monoclinic ZrO2 (No. 14), Mg_{Zr}–C_{O} pair, charge -1, spin 1/2, on the O site with 3 Zr at a mean 2.09 Å, about C1 symmetry, nucleus: Zr with 6 O at 2.05 to 2.29 Å and 1 C at 2.61 Å, 2.61 Å from the atom with the most spin / DD-PBE0 on HSE06 geometries (remark: this charge is never the stable one; the sign means little, as η is near 1) / quadrupole coupling eQVzz/h of ⁹¹Zr: -52.2 MHz